First-principles data

orthorhombic ordered Mg0.5Zn0.5InNS (Pca2_1) by an optimally tuned hybrid (PBE-based) => tuned short-range exact-exchange admixture 34.5 %, quadratic spread of the Wannier function used to tune the functional 1.87 Å²
tetragonal ordered Hg0.5Cd0.5S (I-42d) by an optimally tuned hybrid (PBE-based) => tuned short-range exact-exchange admixture 26.8 %, quadratic spread of the Wannier function used to tune the functional 3.30 Å²
orthorhombic ordered InBr0.5Cl0.5 (Amm2) by an optimally tuned hybrid (PBE-based) => tuned short-range exact-exchange admixture 38.1 %, quadratic spread of the Wannier function used to tune the functional 2.90 Å²
tetragonal Be1 P2 Zn2 (I4_1/amd) by an optimally tuned hybrid (PBE-based) => tuned short-range exact-exchange admixture 23.7 %, quadratic spread of the Wannier function used to tune the functional 3.01 Å²